With HSE06-D3(BJ)//r²SCAN+rVV10, we obtain for the reaction Y-O-H* + SiMe3(NMe2) → Y-O-SiMe3* + HNMe2 (next cycle's ligand exchange; following O-H* + YCp3 → O-Y(C5H5)2* + CpH and then O-Y(C5H5)2* + H2O → O-Y(C5H5)(OH)* + CpH and then O-Y(C5H5)(OH)* + H2O → O-Y(OH)2* + CpH; the grafted Y is bonded to three O and one OH of the surface) on α-cristobalite SiO2(101) with 4.9 single silanols per nm² (1.63 nm² cell) (remark: not checked against measurements; a surface group had already gained or lost an atom, unlike in the equation; the reference surface relaxed to a lower form; the starting fragment isn't quite the equation's) an adsorption energy before reaction (negative if bound) of -0.84 eV, a reaction energy (from the separated reactants to the separated products) of -0.98 eV, a reaction energy (from the separated reactants to the separated products, at the best site found) of -1.13 eV, a reaction energy (from the separated reactants to the adsorbed products, before desorption) of -1.32 eV and a desorption energy of the gaseous product of 0.33 eV.